Computed values

## bare amorphous InGaZnO4, band of the symmetric C-H stretch of CH3 bonded to Ga (one mode per cell) at the reacting site before the step AlMe2* → AlMe* + Me* (earlier: AlMe3 monomer dissociates at its bond to Me), 1.2 nm² cell
rev-vdW-DF2 results
remark: such values missed their lab check in r2SCAN+rVV10; one small patch, and a learned potential made the glass
harmonic wavenumber: 2952 cm-1